First-principles data

Task: estimate the HISS + one-dimensional multiphonon theory with HSE06 coupling result for Fe on Si's site in 3C-SiC in F-43m (net spin 4 μB at charge 0 and 5 μB at charge -1) (remark: other routes probably dominate; such values missed their lab check badly, and real capture can be far faster).
Answer: direct multiphonon capture cross-section at 300 K (electron capture at charge 0) 3.2e-22 cm²

Q: What does TASK give for C_i near SiO2/4H-SiC on the polar (0001) and (0001̄) faces (model 3) (1.9 Å deep on the 4H-SiC side of interface 1, Si-face 4H-SiC(0001)/SiO2, 1 C + 2 Si bonds at q = +2, 4 Si bonds at q = -2) (remark: one site in one model; the defect moves or rebonds away from this site; its depth differs with its charge; the same calculation in HSE06 missed its lab check)?
A: The transition level above valence band of 4H-SiC (+1/0) is 0.76 eV, the transition level above valence band of 4H-SiC (0/-1) is 1.77 eV and the transition level above valence band of 4H-SiC (-1/-2) is 2.68 eV.

Q: What does r2SCAN give for Al-site Pt in AlN (spin-polarized, total moment 1 μB at charge state -2 and 0 μB at charge state -3) (remark: such barriers missed their lab check, and real ones can be far lower)?
A: The classical capture barrier from the configuration-coordinate curves (electron capture at charge -2) is 0.03 eV, the Marcus capture barrier (electron capture at charge -2) is 0.02 eV and the Marcus capture barrier (hole capture at charge -3) is 2.19 eV.

Task: estimate the harmonic transition-state theory on r2SCAN+rVV10//rev-vdW-DF2 result for the loss of one H atom from adsorbed NH3 to the Si/Ti-terminated Ti5Si3(0001) surface, leaving NH2* and H* (remark: the same calculation in rev-vdW-DF2 missed its lab check on barriers; run without spin, with rev-vdW-DF2's change with spin added; the program warned about an electronic state).
Answer: log10 of the forward rate constant in s⁻¹ (200 °C) 6.6, log10 of the forward rate constant in s⁻¹ (300 °C) 7.6, log10 of the forward rate constant in s⁻¹ (400 °C) 8.3, log10 of the backward rate constant in s⁻¹ (300 °C, per site at unit coverages) -8.4 and log10 of the reaction probability per collision from the gas (300 °C) 0.0

Q: What does HSE06 give for O-vacancy defect in an a-In-Si-O film composition of In:Si = 14:1 (atomic) (remark: a learned potential made the glass; probably too shallow; leaves out levels buried in the valence band; some of its traps are shallow in r2SCAN, and may ionise in a larger cell)?
A: The standard deviation over sites of the filled Kohn-Sham defect level (charge 0) is 0.45 eV.

Q: What does r2SCAN on r2SCAN+rVV10 geometries give for a surface Pt atom (bonded to 9 Pt, and to Cl of the adsorbate; level with the adsorbate-free surface's top heavy atom; one of 4 alike) beside the adsorbed product of the step WCl5 → WCl4* + Cl* on bare Pt(111) (coverage 0.94 per nm²) (remark: the program warned about the relaxation's electronic state; the product may have lower forms)?
A: The Bader charge of Pt (ground state) is 0.06 e, the Bader charge of Pt (with the core hole, counting its charge) is 0.10 e and the range of the initial-state Pt 4f7/2 shifts over the like atoms (highest less lowest) is 0.27 eV.

Q: What does harmonic transition-state theory on rev-vdW-DF2 give for the reaction Ru(cymene)(chd)* + O* → Ru(cymene)* + cyclo[CH(O)CH2CH2CHCHCH]* on Ru(10-15) precovered with 5.9 O per nm² (1.69 nm² cell, chd: 1,3-cyclohexadiene, cymene: p-cymene) (remark: this method missed its lab check on clean surfaces' barriers; the layer rearranges into a higher form than its reference, and a lower one may exist; an adsorbate's ring lies on the surface, and has nearly left its metal; an adsorbed state may be short-lived; it may split as it lands; the barrier may be far too high, as the path may not begin at the reactant's lowest pose; the search may have missed a lower arrangement of the layer; a lower path, on which other bonds change too, may exist; an earlier saddle may be higher; may be too fast, as any rise to the separated fragments isn't counted)?
A: The log10 of the forward rate constant in s⁻¹ (200 °C, per site at unit coverages) is -8.6, the log10 of the forward rate constant in s⁻¹ (300 °C, per site at unit coverages) is -4.4 and the log10 of the forward rate constant in s⁻¹ (400 °C, per site at unit coverages) is -1.5.

Q: What does r2SCAN on r2SCAN+rVV10 geometries give for a C atom (bonded to H and 2 C; C-C 1.38 to 1.39 Å; one of 2 alike) of intact adsorbed pyridine on clean surface of Al2O3 in the amorphous phase (coverage = 0.90/nm2) (remark: one small patch, and a learned potential made the glass; a bond of the surface opens)?
A: The Bader charge of C (ground state) is 0.02 e.

Q: What does rev-vdW-DF2 give for atomic I adsorbed on Si-terminated C54-TiSi2(111) precovered with 1.7 C6H6 per nm² (1.82 nm² cell) (remark: this method missed its lab check on clean surfaces)?
A: The adsorption energy (negative if bound) is -2.59 eV.

Q: What does r2SCAN+rVV10 give for the reaction O-H* + Fe(iPr-amd)2 → O-Fe(iPr-amd)* + HiPr-amd (first ligand exchange; iPr-amd = N,N'-diisopropylacetamidinato) on OH-terminated α-cristobalite SiO2(101), 4.9 single SiOH/nm² (surface supercell of 1.63 nm²)?
A: The H-N distance at the transition state (a bond that the reaction forms) is 1.65 Å, the Fe-O distance at the transition state (a bond that the reaction forms) is 2.61 Å, the O-H distance at the transition state (a bond that the reaction breaks) is 1.01 Å, the Fe-N distance at the transition state (a bond that the reaction breaks, shorter of two) is 2.00 Å, the Fe-N distance at the transition state (a bond that the reaction breaks, longer of two) is 2.37 Å and the lower bound on the transition state's imaginary frequency is 102 cm-1.

Q: What does r2SCAN+rVV10 give for Ru at the coherent Cu(111)–2 ML h-BN interface (solute replacing the most compressed Cu atom, one per 0.66 nm², 1:1 surface-cell coincidence, 0° rotation, strain on BN 0.7% and 0.7%) (remark: not checked against measurements; an idealized interface, with no sites tried inside the BN)?
A: The segregation energy from a substitutional site in bulk Cu (negative if bound) is 0.15 eV.

Task: estimate the r2SCAN result for a Ga atom (bonded to 5 O; 3.07 Å from the defect) at interstitial H (charge -1; as a hydroxyl; nearest metals Ga at 2.2 Å, In at 2.6 Å, Ga at 2.8 Å, Ga at 2.8 Å and Ga at 3.1 Å) in a-In-Ga-O (cation ratio In:Ga = 1:5) (remark: such values missed their lab check; a learned potential made the glass; metals trap two of the electrons, and in HSE06 such forms are almost never as stable as charge +1; includes a lasting rearrangement of the glass).
Answer: quadrupole coupling C_Q of ⁷¹Ga 14.3 MHz and field-gradient asymmetry η 0.77

Q: What does r2SCAN give for interstitial N near the interface of amorphous HfO2 on amorphous InGaZn4O7 (0.6 Å into the amorphous HfO2 from interface 2, bonded to 3 O at charge +5, bonded to 1 Hf + 1 In + 1 O + 1 Zn at charge -1) (remark: one site in one model; includes a wider rearrangement of the stack; not converged with the cell's size; its depth differs with its charge; the same calculation in HSE06 missed its lab check)?
A: The effective correlation energy U (charge +4) is 0.13 eV, the effective correlation energy U (charge +3) is 0.51 eV and the effective correlation energy U (charge +2) is 0.41 eV.

Task: estimate the r2SCAN result for an O atom (bonded to 1 In, 1 Ga and 1 Zn; to 1 In, 2 Ga and 1 Zn without the defect; 3.15 Å from the defect) at an O vacancy with one H 2.1 Å away (charge -1; as H on metal; the missing O was bonded to 1 In, 1 Ga and 1 Zn; the metals nearest to the vacant site are Zn at 1.5 Å, Ga at 1.6 Å, In at 2.4 Å, Ga at 3.1 Å and Zn at 3.3 Å) in a-In–Ga–Zn–O with cation ratio In:Ga:Zn = 1:3:2 (remark: not checked against measurements; a learned potential made the glass; the structure isn't a minimum in HSE06; metals trap two of the electrons, and in HSE06 such forms are almost never as stable as charge +1; without the cell's charged background, about 0.2 eV higher per unit of positive charge; with the core hole its sign may differ).
Answer: initial-state O 1s binding-energy shift (relative to its element's mean in the defect-free film) 0.18 eV and initial-state O 1s binding-energy shift (relative to the same atom without the defect) 0.09 eV

Q: What does ωB97M-V//ωB97X-D3(BJ) give for the gas-phase insertion Pt(CH3)2(cod) + SiHCl → Pt(SiHClCH3)(CH3)(cod) (cod: 1,5-cyclooctadiene) (remark: this method missed its lab check on transition metals' reaction enthalpies)?
A: The reaction enthalpy at 298 K is -302.7 kJ/mol, the Gibbs energy of reaction at 100 °C and 1 bar is -238.6 kJ/mol, the Gibbs energy of reaction at 200 °C and 1 bar is -220.7 kJ/mol, the Gibbs energy of reaction at 300 °C and 1 bar is -202.8 kJ/mol and the Gibbs energy of reaction at 400 °C and 1 bar is -185.1 kJ/mol.

Task: estimate the LDA result for cobalt at a coherent Σ3 (111)[1-10] twin boundary in face-centered cubic rhodium (on Rh sites, solute coverage 1.33 atoms/nm²).
Answer: magnetic moment of the Co solute 1.59 μB

Task: estimate the LAK ΔSCF on r2SCAN geometries result for an Al atom (bonded to 1 F at 1.95 Å and 8 Ti at 2.72 to 3.19 Å; bonded to the added F; in the electrode's outer plane) at F on O's site (1.8 Å into the amorphous HfO2 from the electrode's outer plane) in a stack of Ti3AlC(001)/a-HfO2/Ti3AlC(001) stack (remark: atoms' shifts narrowly missed their lab check; one small model of the interface; the stack's own moments are left out; the frozen core made Al's shifts 12% off in test molecules).
Answer: core-level Al 2p binding-energy shift (relative to the mean line inside the electrode without the defect) 0.80 eV

Task: estimate the harmonic transition-state theory on RPBE//rev-vdW-DF2 result for the elementary step CH3C(CH2)N* → CH3CN* + CH2* over the Si termination of CoSi2(111) covered by an additional 16.1 Si atoms per nm² (A = 1.12 nm²).
Answer: log10 of the forward rate constant in s⁻¹ (200 °C) -7.3, log10 of the forward rate constant in s⁻¹ (300 °C) -3.7, log10 of the forward rate constant in s⁻¹ (400 °C) -1.2 and log10 of the backward rate constant in s⁻¹ (300 °C, per site at unit coverages) 7.9

Q: What does r2SCAN give for an O atom (bonded to 1 In, 1 Ga and 1 Zn at 1.85 to 2.11 Å) in amorphous In-Ga-Zn oxide (In:Ga:Zn = 1:1:4) (defect-free, quenched sample 5) (remark: such values missed their lab check; a learned potential made the glass)?
A: The quadrupole coupling C_Q of ¹⁷O is 4.81 MHz and the field-gradient asymmetry η is 0.61.

Task: estimate the PBEsol on HSE06 geometries result for F on O's site next to Zr on Y's site in cubic Y2O3 in Ia-3 (charge -1, spin 1/2, on the Y site with 6 O at a mean 2.28 Å, about C1 symmetry, nucleus: Y with 6 O at 2.24 to 2.39 Å, 3.77 Å from the atom with the most spin).
Answer: net spin on the atom (in its Voronoi cell) 0.137 electrons

Task: estimate the HSE06 on r2SCAN geometries result for a Ga atom (bonded to 4 O at 1.80 to 1.93 Å) in a-In-Ga-O (cation ratio In:Ga = 3:1) (quenched, defect-free, sample ID 5) (remark: such values missed their lab check; a learned potential made the glass).
Answer: quadrupole coupling C_Q of ⁷¹Ga 25.2 MHz

Q: What does a collision-limit estimate on CCSD(T)//PBE0-D3(BJ) give for the gas-phase reaction Cu(nacnac) → Cu + nacnac (nacnac: N,N'-dimethyl-2,4-pentanediiminato) (remark: not checked against measurements; the program warned about an electronic state)?
A: The log10 of an upper bound on the high-pressure rate constant in s⁻¹ (200 °C) is -23.8, the log10 of an upper bound on the high-pressure rate constant in s⁻¹ (300 °C) is -16.5 and the log10 of an upper bound on the high-pressure rate constant in s⁻¹ (400 °C) is -11.4.

Task: estimate the G0W0@ωB97X-D3(BJ)//ωB97X-D3(BJ) result for gaseous InMe(CF3) (name: methyl(trifluoromethyl)indium) (remark: not checked against measurements).
Answer: binding energy of occupied level 7 (counted from the highest, with levels of like energy grouped) 14.5 eV, binding energy of occupied level 8 (counted from the highest, with levels of like energy grouped) 14.5 eV, binding energy of occupied level 9 (counted from the highest, with levels of like energy grouped) 15.0 eV, binding energy of occupied level 10 (counted from the highest, with levels of like energy grouped) 16.1 eV, binding energy of occupied level 11 (counted from the highest, with levels of like energy grouped) 18.3 eV and binding energy of occupied level 12 (counted from the highest, with levels of like energy grouped) 19.2 eV

Task: estimate the r2SCAN-D4//ωB97X-D3(BJ) result for the product complex of the gas-phase ligand exchange HfH(CH3O)3 + AlH3 → HfH2(CH3O)2 + AlH2(CH3O) (singlet) (remark: not checked against measurements).
Answer: enthalpy at 298 K relative to the separated reactants -151.8 kJ/mol